monoclinic MgGeO3 (magnesium metagermanate) (P2_1/m, No. 11) (uniaxial ε_[010] = +3%, ε⊥ = 0) was studied in DFT (r2SCAN), where its electron effective mass m* equals 0.39 m_e.
rhombohedral Cd3HgSe2Te2 (R3m, No. 160) was studied in AK13, where its electron effective mass m* equals 0.13 m_e.
KAlO2 (P63/mmc) was studied in DFT (r2SCAN), where its electron effective mass m* equals 0.50 m_e.
orthorhombic GaNaTe2 (Cccm, No. 66) was studied in WC, where its electron effective mass m* equals 0.41 m_e.
Within hybrid DFT (HSE06), orthorhombic AlGa4InP6 (Pmm2, No. 25) (uniaxial ε_[001] = +3%, ε⊥ = 0) is found to have an electron effective mass m* of 0.41 m_e.
SiO2 (P6222) (-0.8% uniaxial strain along [0001]) was studied in GLLB-SC, where its electron effective mass m* equals 0.56 m_e. When SiO2 (amorphous) is measured, the electron mass is 0.5 m_e (film, tunnelling effective mass, thermally grown thin oxide, Fowler-Nordheim tunnelling).
Within vdW-DF2, Mg2Y2O5 (P63/mmc) (remark: doubtful) is found to have an electron effective mass m* of 0.43 m_e.
monoclinic CaSr3O12 (C2, No. 5) (shear strain of +1.8% between the [010] and [001] directions) was studied in DFT (r2SCAN), where its electron effective mass m* equals 1.40 m_e.
C6FI2N3O6 (C2) (at 0.5 GPa) was studied in HISS (remark: doubtful), where its electron effective mass m* equals 7.04 m_e.
Within DFT (PBEsol), monoclinic HfGeSi4N8 (Pm, No. 6) is found to have an electron effective mass m* of 0.71 m_e.
Within DFT (PBEsol), Ba2CdN2 (I4/mmm) (-0.5% uniaxial strain along [110]) (remark: doubtful) is found to have an electron effective mass m* of 0.96 m_e.
rhombohedral TlLi2AsI6 (R-3, No. 148) was studied in DFT (r2SCAN) (remark: doubtful), where its electron effective mass m* equals 0.55 m_e.
Within DFT (r2SCAN), triclinic C7H5N3S6 (P-1, No. 2) (remark: doubtful) is found to have an electron effective mass m* of 2.09 m_e.
Within hybrid DFT (HSE06), monoclinic SnLi4SiS6 (Cm, No. 8) (remark: doubtful) is found to have an electron effective mass m* of 0.41 m_e.
NbSeSH (R3m) (-4.5% uniaxial strain along [11-20], other dimensions held) was studied in TM (remark: doubtful), where its electron effective mass m* equals 0.61 m_e.
SeO (Ama2) was studied in r2SCAN-L, where its electron effective mass m* equals 0.29 m_e.
Within DFT-LDA, orthorhombic Ag3BrI2 (Imm2, No. 44) is found to have an electron effective mass m* of 0.16 m_e.
Within rVV10, triclinic C7H16F3NO3S (P-1, No. 2) (under 1 GPa) (remark: doubtful: the cell isn't fully relaxed) is found to have an electron effective mass m* of 1.21 m_e.
CaGaAsO (P63mc) was studied in SCAN+rVV10 (remark: doubtful), where its electron effective mass m* equals 0.14 m_e.
Within HSE12s, C10H24Cu2N4O8 (P-1) (remark: not the ground state; doubtful) is found to have an electron effective mass m* of 4.22 m_e.
monoclinic Pb3MgS4 (C2/m, No. 12) ((001) in-plane biaxial strain of +2%, no out-of-plane cell relaxation) was studied in DFT (r2SCAN), where its electron effective mass m* equals 0.28 m_e.
monoclinic CdMgCa4P2As2 (Cm, No. 8) (under biaxial strain of +0.5% in the (001) plane) was studied in DFT (PBEsol), where its electron effective mass m* equals 0.35 m_e.
C6H8As2 (P21/c) was studied in rVV10, where its electron effective mass m* equals 0.46 m_e.
Within DFT (r2SCAN), orthorhombic AlIn5P5Sb (Pmm2, No. 25) (uniaxially strained by -1% along [100]) is found to have an electron effective mass m* of 0.09 m_e.
urea (CH4N2O) (P-42_1m, No. 113) (under 6 GPa) was studied in HISS, where its electron effective mass m* equals 0.78 m_e.
rhombohedral V2NbTaPbO11 (R3m, No. 160) (under biaxial strain of +1% in the (0001) plane) was studied in DFT (r2SCAN), where its electron effective mass m* equals 0.96 m_e.
Within GFN1-xTB (tight binding), Ag4CuCl5 (R3m) (+2.4% biaxial strain in the (0001) plane) is found to have an electron effective mass m* of 0.81 m_e.
Within vdW-DF-C09, tetragonal Lu2Ba3Se6 (I4/mmm, No. 139) is found to have an electron effective mass m* of 0.78 m_e.
Ca4PdO6 (R-3c) was studied in DFT-LDA, where its electron effective mass m* equals 1.69 m_e.
Within DFT-LDA, monoclinic C5H5I3GaN (P2_1/c, No. 14) is found to have an electron effective mass m* of 6.05 m_e.
Within DFT (r2SCAN), rhombohedral Sc2Bi2BaS7 (R32, No. 155) is found to have an electron effective mass m* of 2.40 m_e.
Within DFT (PBEsol), cubic pyrochlore calcium pyrotantalate is found to have an electron effective mass m* of 0.69 m_e.